DFT results

the aqueous conversion of [ScF3(OH)(H2O)2]⁻ (distorted octahedral, singlet) to [ScF3(OH)]⁻ (tetrahedral, singlet) (balanced by liquid water) was studied in r2SCAN-D4/SMD//B3LYP-D4 with no outer waters (remark: not checked against measurements), where its standard Gibbs energy change at 25 °C equals 10.8 kJ/mol.
Sᵢ migration in Ti in P6₃/mmc was studied in r2SCAN meta-GGA (remark: not checked against measurements), where its migration barrier for diffusion in three dimensions (without zero-point energy) equals 1.54 eV and its migration barrier for diffusion in three dimensions (with zero-point energy) equals 1.52 eV.
Within r2SCAN meta-GGA, Cl substituting for Co at the coincidence interface of B20 CoSi(001) with Ti(0001) (one solute atom per 1.15 nm², matched at 6:15 surface cells, rotated by 0°, Ti strained by 3.4% and -0.5%) (remark: this method missed its lab check; an idealized interface, with no sites tried inside the Ti; the partner has distorted; r2SCAN probably overstates its magnetism; a lower, rearranged form isn't counted; the host has moments that may be an artifact; the interface was relaxed in a higher electronic state; the conductor would break within itself first) is found to have a Rice-Wang change in the work of separation per solute atom (negative if embrittling) (solute on the Ti fracture surface) of -3.36 eV and a change in the work of separation per area (solute on the Ti fracture surface) of -0.47 J/m².
Within r2SCAN-D4//ωB97X-D3(BJ), the protonolysis reaction TiCl₂F₂(g) + HF(g) → TiClF₃(g) + HCl(g) (remark: the same calculation in ωB97M-V missed its lab check on activation energies) is found to have an activation enthalpy at 298 K (from separated reactants, singlet path) of 6.3 kJ/mol.
Within ωB97M-V/SMD//B3LYP-D4, the aqueous cleavage of the Si-N bond of Si(NHSiH3)(NH2)2-NHSiH3 (a cluster model of silicon nitride) by two HF (3 further explicit waters, etchant at 1 mol/L, its parts already together, associative path) (remark: this method missed its lab check; probably overstates the barrier, as another protonated group would leave first; ωB97M-V's Si-N barriers are far below those from measured etch rates) is found to have a gas-phase electronic part of the Gibbs energy barrier at 25 °C of 56.3 kJ/mol, a continuum solvation part of the Gibbs energy barrier at 25 °C of -12.6 kJ/mol, a zero-point part of the Gibbs energy barrier at 25 °C of -3.3 kJ/mol, a thermal enthalpy part of the Gibbs energy barrier at 25 °C of -2.8 kJ/mol and an entropic (-TΔS) part of the Gibbs energy barrier at 25 °C of 7.4 kJ/mol.
Within DD-PBE0 on HSE06 geometries, Na on Zn's site next to S on O's site in wurtzite ZnO in P63mc (charge 0, spin 1/2, about C3v symmetry, nucleus: Na with 4 O at 2.13 to 2.54 Å and 1 S at 2.60 Å, part of the defect, 2.6 Å from the atom with the most spin) (remark: this charge is never the stable one; the isotropic part lacks core polarization) is found to have an isotropic ²³Na hyperfine coupling a of -10.4 MHz and an axial ²³Na hyperfine coupling b (A∥ = a + 2b) of 4.70 MHz.
Within HSE06 hybrid DFT, C on Al's site in wurtzite AlN in P63mc (net spin 0 μB at charge +1 and 1 μB at charge 0) (remark: such energies were too low in their lab check) is found to have a vertical photoionization energy (electron release from charge 0) of 3.12 eV and a vertical emission energy if radiative (hole capture at charge 0) of 2.47 eV.
the Si-N cleavage reaction in silicon nitride wet etching by aqueous OH⁻ (model cluster SiF₃-N(SiH₃)₂) (2 further explicit waters, etchant at 1 mol/L, associative path) was studied in r2SCAN-D4/SMD//B3LYP-D4 (remark: this method missed its lab check; the change with temperature is unreliable; ωB97M-V's Si-N barriers are far below those from measured etch rates), where its log10 of the Eyring rate per bond in s⁻¹ (80 °C, 1 mol/L of etchant) equals 2.7.